DFT results

We ran r2SCAN+U on BiMnInO5 (space group Pbam, orthorhombic) (remark: without scattering by spins) and found that its r2SCAN+U phonon thermal conductivity in the a direction at 300 K from Boltzmann transport theory is 3.41 W/m·K, its lattice contribution to the thermal conductivity along b at 300 K (Peierls–Boltzmann equation, r2SCAN with a Hubbard U correction) is 2.82 W/m·K, its lattice thermal conductivity along the c axis at 300 K (BTE, r2SCAN+U) is 5.75 W/m·K, its lattice thermal conductivity along the most conductive direction at 300 K (BTE, r2SCAN+U) is 5.75 W/m·K and its average κL at 300 K without isotope scattering (r2SCAN+U, phonon BTE) is 4.01 W/m·K.
When SrNi3Ga2 (space group P6/mmm) is calculated with r2SCAN with the coupling to phonons, the γ (r2SCAN, with SOC correction if any) is 4.14 mJ/(mol K²).
We ran r2SCAN meta-GGA on YWC2 (space group Pnma, orthorhombic) and found that its Ep,mid/Ep,max of the three principal plasma energies is 0.88, its fraction of incident solar radiation absorbed by a flat surface is 50 %, its T_vis (daylight, 200 nm thick film) is 0.00 %, its LSPR quality factor −ε′/ε″ (λ = 555 nm) is 0.00, its R at 555 nm is 47 % and its reflectance difference between polarizations at 555 nm is 6 points.
We ran r2SCAN meta-GGA on HfTa2 (space group P63/mmc, hexagonal) and found that its net magnetization is 0.0 Bohr magnetons per atom.